Computed values

In experiments on unstrained ZnS (β, F-43m), the band gap is 3.6 eV (0 K). We ran PBEsol on 10H-ZnS (space group P63mc) (+1.5% biaxial strain in the (0001) plane, other dimensions held) and found that its calculated direct band gap is 1.940 eV.

When LiAlS2 (space group P3m1) is calculated with PBEsol, the calculated direct band gap is 1.427 eV.

Experimentally, unstrained CdSe (P63mc) has a band gap of 1.8 eV (295 K). We ran PW91 on wurtzite CdSe (space group P63mc) (+0.8% biaxial strain in the (0001) plane) and found that its calculated direct band gap is 0.622 eV.

When unstrained GeO2 (rutile, P42/mnm) is measured, the band gap is 4.68 eV. When α-cristobalite GeO2 (space group P41212) (-1.2% biaxial strain in the (001) plane) is calculated with mBJ, the calculated direct band gap is 6.051 eV.

When a two-dimensional structure of ordered W0.5Mo0.5S2 (+3.2% uniaxial strain along the shortest lattice vector) is calculated with revPBE, the calculated direct band gap is 1.517 eV.

We ran PBE on Sc2InN3 (space group I4/mmm) and found that its calculated direct band gap is 0.578 eV.

We ran HSE06@PBE on spinel CdIn2O4 (space group Fd-3m) ((001)-plane biaxial strain: +2.4%) and found that its calculated direct band gap is 2.153 eV.

Experiment gives unstrained CuGaSe2 (chalcopyrite, I-42d) a band gap of 1.63 eV (298 K). When chalcopyrite CuGaSe2 (uniaxial [001] strain of +0.5%) is calculated with HSE06, the calculated direct band gap is 1.358 eV.

When unstrained GaP (F-43m) is measured, the smallest direct gap is 2.76 eV (300 K). When zinc-blende GaP (space group F-43m) ((001)-plane biaxial strain: -2%) is calculated with HSE06@PBE, the calculated direct band gap is 2.585 eV.

We ran HSE06@PBE on LiInO2 (space group I41/amd) ((001)-plane biaxial strain: +3%) and found that its calculated direct band gap is 3.864 eV.

When ordered In0.25Ga0.75P (space group Cm) is calculated with GLLB-SC, the calculated direct band gap is 2.110 eV.

When PbS2 (space group I4/mcm) ((100)-plane biaxial strain: +0.5%) is calculated with PBE (remark: doubtful: the gap is so narrow that the bands may be crossed or inverted), the calculated direct band gap is 0.668 eV.

When ordered Mg0.75Cd0.25F2 (space group Pm-3m) is calculated with PBE, the calculated direct band gap is 4.793 eV.

Measurements on unstrained In2S3 (β, I41/amd) find a smallest direct gap of 2.0 eV (300 K, optical). When γ-In2S3 (space group P-3m1) ((0001)-plane biaxial strain: +2%) is calculated with HSE06@PBE, the calculated direct band gap is 1.809 eV.

When spinel Co3O4 (at a pressure of 4.5 GPa) is calculated with optB88-vdW, the calculated direct band gap is 0.242 eV.

We ran r²SCAN on a two-dimensional structure of V2O5 (ε = +3% along the shortest lattice translation, zero transverse strain) and found that its calculated direct band gap is 2.728 eV.